{"formula": "ZrRhAl2", "sg": "P4/mmm", "xc": "DFT (PBEsol)", "elastic constant C13 [GPa]": 99.39, "elastic constant C33 [GPa]": 216.6, "elastic constant C44 [GPa]": 96.84, "Drude plasma energy (mean over directions) [eV]": 4.911, "Drude plasma energy (in the basal plane) [eV]": 5.467, "Drude plasma energy (along c) [eV]": 3.548}
{"formula": "Rb5AuO2Te", "sg": "P4/mmm, no. 123", "xc": "r2SCAN meta-GGA", "density [g/cm³]": 4.248, "mean distance to the nearest neighbour [Å]": 2.662, "lattice constant a [Å]": 5.674, "lattice constant c [Å]": 9.517, "mean distance from the Rb site to its 2 nearest neighbours [Å]": 2.827}
{"formula": "Ta2VN3", "sg": "P-62c", "xc": "PET-OMat-S (machine-learned potential)", "remark": "without LO-TO splitting", "highest zone-center phonon [cm-1]": 723}
{"formula": "Ge3Si5", "sg": "R3m, no. 160", "case": "uniaxially strained by -0.8% along [0001]", "xc": "GFN1-xTB (tight binding)", "calculated smallest direct gap [eV]": 0.479}
{"formula": "Sc2SnP", "sg": "Cmcm", "xc": "r2SCAN meta-GGA", "remark": "without LO-TO splitting", "highest zone-center phonon [cm-1]": 368}
{"formula": "PdAuAgIn", "sg": "I-4m2", "xc": "r2SCAN meta-GGA", "lattice constant a [Å]": 4.225, "lattice constant c [Å]": 7.795, "density [g/cm³]": 12.56, "mean distance to the nearest neighbour [Å]": 2.874}
{"formula": "hexagonal MnCoGe", "xc": "HSE06 hybrid DFT", "lowest optical phonon at the zone centre (negative if imaginary) [cm⁻¹]": 10.12}
{"formula": "β-Co2As2O7", "sg": "C2/m", "case": "at 5 GPa", "xc": "DFT (PBEsol)", "magnetic moment [μB/atom]": 0.55}
{"formula": "CuAuCdSiTe4", "sg": "I-4", "xc": "PBEsol+D3(BJ)", "energy of mixing from Cu2CdSiTe4 and Au2CdSiTe4 in the I-42m structure [meV/atom]": -1.733}
{"formula": "Mn4HgSTe4", "sg": "R3m", "xc": "MACE-MPA-0 (machine-learned potential)", "remark": "not the ground state", "volume [Å³/atom]": 31.7}
{"formula": "Zr2Ru3In", "sg": "P4/mmm, no. 123", "xc": "DFT-LDA", "density of states within about 0.2 eV of the Fermi level [states/eV per atom]": 0.414}
{"formula": "Pb2SeTe", "sg": "Pmm2, no. 25", "case": "uniaxially strained by +2.4% along [010]", "xc": "GFN1-xTB (tight binding)", "volume [Å³/atom]": 29.5}
{"formula": "BaCu2O2", "sg": "I4_1/amd, no. 141", "xc": "HSE06 hybrid DFT", "remark": "without LO-TO splitting", "highest zone-center phonon [cm-1]": 608}
{"formula": "Ga3AlP2As2", "sg": "Pmm2, no. 25", "case": "at 0.5 gigapascals", "xc": "r2SCAN meta-GGA", "volume [Å³/atom]": 21.4}
{"formula": "Mg2CdZnSe3S", "sg": "Amm2", "xc": "DFT (PBEsol)", "static dielectric constant": 8.6}
{"formula": "B2 TiRu", "sg": "Pm-3m, no. 221", "case": "uniaxially strained by -1.5% along [111]", "xc": "HSE06 hybrid DFT", "lowest optical phonon at the zone centre (negative if imaginary) [cm⁻¹]": 231.2}
{"formula": "CaCdSi", "sg": "P6_3/mmc, no. 194", "xc": "DFT (PBEsol)", "bulk modulus [GPa]": 50}
{"formula": "CsRbV2N4", "sg": "F-43m, no. 216", "case": "uniaxially strained by -2% along [110]", "xc": "HSE06 hybrid DFT", "calculated smallest direct gap [eV]": 1.273, "energy relative to the unstrained cell [meV/atom]": 2.936, "uniaxial stress, positive in tension [GPa]": -2.676}
{"formula": "HgCd4Se5", "sg": "R3m, no. 160", "xc": "r2SCAN meta-GGA", "remark": "without LO-TO splitting", "highest zone-center phonon [cm-1]": 196}
{"formula": "NaCu2PSe2S2", "sg": "Fmm2, no. 42", "xc": "HSE06 hybrid DFT", "formation energy [eV/atom]": -0.53}
{"formula": "InGa2N3", "sg": "Imm2, no. 44", "xc": "DFT (PBEsol)", "longest distance from N to its first shell of neighbours [Å]": 2.153}
{"formula": "PtPdAgIn", "sg": "Pmmm, no. 47", "xc": "HSE06 hybrid DFT", "density of states within about 0.2 eV of the Fermi level [states/eV per atom]": 0.179, "mean Fermi velocity [10⁵ m/s]": 6.906}
{"formula": "BaSnO3", "sg": "R-3c, no. 167", "xc": "DFT (PBEsol)", "remark": "doubtful", "long-wavelength refractive index (mean over directions)": 2.228, "measured": "BaSnO3 (Pm-3m): refractive index 2.07"}
{"formula": "Sc2AlN3", "sg": "Immm, no. 71", "case": "uniaxially strained by +3.6% along [010]", "xc": "TPSS", "calculated smallest direct gap [eV]": 1.795}
{"formula": "BaZn2P2", "sg": "Fmmm, no. 69", "xc": "r2SCAN meta-GGA", "density of states within about 0.4 eV of the Fermi level [states/eV per atom]": 0.310, "highest zone-centre vibration of the computed cell [cm⁻¹]": 261.8}
{"formula": "BaSrGa4O8", "sg": "P-31m, no. 162", "case": "with the lattice vectors of BaSrAl4O8", "xc": "RS-DDH", "calculated band gap [eV]": 6.11}
{"formula": "CsCo2P2", "sg": "I4/mmm", "xc": "DFT (PBEsol)", "volume [Å³/atom]": 18.9}
{"formula": "RbK2WS4", "sg": "I-42m, no. 121", "xc": "PET-MAD-S 1.6 (machine-learned potential)", "remark": "doubtful: the cell and its end members may not have kept one structure", "energy of mixing from K3WS4 and Rb3WS4 in the I-43m structure [meV/atom]": 1.465}
{"formula": "CsRbAl2S4", "sg": "C2, no. 5", "xc": "r2SCAN+SOC", "volume [Å³/atom]": 30.1}
{"formula": "CaIrSn", "sg": "P4/nmm, no. 129", "case": "(001) in-plane biaxial strain of +1.5%", "xc": "HSE06 hybrid DFT", "remark": "without LO-TO splitting", "highest zone-center phonon [cm-1]": 210}
{"formula": "CaTa2O6", "sg": "P4/mmm, no. 123", "xc": "r2SCAN meta-GGA", "remark": "doubtful", "hole mass (harmonic mean over directions) [m_e]": 1.493}
{"formula": "SrCaZr2O6", "sg": "Pmc21", "xc": "r2SCAN meta-GGA", "volume [Å³/atom]": 13.4}